[HSE] Ag2SiTe2Se [Cmc21]: computed minimum direct band gap = 1.41 eV
[r²SCAN] cubic strontium tin oxide: magnetic moment per atom = 0.00 μB/atom
[r²SCAN] Ti4N5 [I4/m]: E_f = -1.73 eV/atom
[r²SCAN+rVV10] Na3Ag4Sb4(001) surface [Immm]: surface energy γ = 0.60 J m-2